Simulation summary

At the DFT-LDA level, P21/c ZrO2 with 12.5% of the cations replaced by Sb, charge-balanced by O vacancies at 3.12% site concentration (stress-free, one quasi-random Zr28Sb4O62 cell) (remark: not checked against measurements) shows a mean optical permittivity of 5.59. According to HSE06 hybrid DFT, polar orthorhombic (Pca21) ZrO2 with Sc on 3.12% of the cation sites and Ta on 3.12% of the cation sites (stress-free, one quasi-random Zr30ScTaO64 cell) (remark: not checked against measurements) has a mean optical permittivity of 4.69. According to DFT-LDA, t-ZrO2 (space group P42/nmc) with 6.25% Ce placed in adjacent cation planes in turn, the planes perpendicular to c of the polar phase (stress-free, Zr30Ce2O64 cell) (remark: not checked against measurements) has a mean optical permittivity of 5.75. According to HSE06 hybrid DFT, tetragonal ZrO2 in P42/nmc with Al at 3.12% and Sc at 3.12% of the cation sites and O vacancies at 1.56% of the O sites for charge neutrality (stress-free, one quasi-random Zr30AlScO63 cell) (remark: not checked against measurements) has a mean optical permittivity of 4.66. According to r2SCAN+rVV10, Ce-doped polar orthorhombic (Pca2_1) HfO2 with Ce on 12.5% of cation sites, the dopants filling adjacent cation planes normal to the polar phase's c axis in turn (stress-free, Hf28Ce4O64 cell) (remark: not checked against measurements) has a mean optical permittivity of 5.02. According to r2SCAN+rVV10, P21/c Hf0.5Zr0.5O2 with 9.38% of the cations replaced by Ca, charge-balanced by O vacancies at 4.69% site concentration (stress-free, one quasi-random Zr15Hf14Ca3O61 cell) (remark: not checked against measurements) has a mean optical permittivity of 4.53. According to HSE06 hybrid DFT, tetragonal (P42/nmc) Hf0.5Zr0.5O2 with La on 6.25% of the cation sites and P on 6.25% of the cation sites (stress-free, one quasi-random Hf14Zr14La2P2O64 cell) (remark: not checked against measurements; the tetragonal cell is distorted, and is tetragonal only on average; the cell is held, and may deform if free) has a mean optical permittivity of 4.42. At the r2SCAN+rVV10 level, tetragonal (P42/nmc) Hf0.5Zr0.5O2 with S on 6.25% of the anion sites (stress-free, one quasi-random Hf16Zr16O60S4 cell) (remark: not checked against measurements; the tetragonal cell is distorted, and is tetragonal only on average) shows a mean optical permittivity of 5.23. According to HSE06 hybrid DFT, P21/c ZrO2 with 12.5% of the cations replaced by Si (stress-free, one quasi-random Zr28Si4O64 cell) (remark: not checked against measurements; the monoclinic phase is strongly distorted; a more distorted form of the stress-free monoclinic phase is lower) has a mean optical permittivity of 4.37. According to r2SCAN meta-GGA, tetragonal P42/nmc Hf0.5Zr0.5O2 with Ga substituting 18.8% of the cation sites and charge-compensating vacancies on 4.69% of the O sites (stress-free, one quasi-random Hf13Zr13Ga6O61 cell) (remark: not checked against measurements; the tetragonal cell is distorted, and is tetragonal only on average) has a mean optical permittivity of 4.63. According to DFT-LDA, polar orthorhombic (Pca21) HfO2 with Al on 6.25% of the cation sites and compensating vacancies on 1.56% of the O sites, with the dopants filling adjacent cation planes in turn, normal to the polar phase's c axis (stress-free, Hf30Al2O63 cell) (remark: not checked against measurements) has a mean optical permittivity of 5.04. At the DFT-LDA level, tetragonal P42/nmc ZrO2 with Ba substituting 6.25% of the cation sites and charge-compensating vacancies on 3.12% of the O sites (clamped to the polar phase's (001) plane at -2% biaxial strain, in its own lowest orientation, one quasi-random Zr30Ba2O62 cell) (remark: not checked against measurements; the tetragonal cell is distorted, and is tetragonal only on average) shows a mean optical permittivity of 5.49.